Computed values

According to r2SCAN meta-GGA, the (100) surface of tetragonal Cr3Al4 (I4/mmm, no. 139) (7.5 Å slab) (remark: doubtful) has a magnetization M of 0.66 μ_B/atom.

At the DFT (PBEsol) level, orthorhombic Pt4In7Fe (Immm, no. 71) (two solute atoms near each other) (remark: doubtful) shows a pair interaction energy (negative = attractive) of -0.123 eV.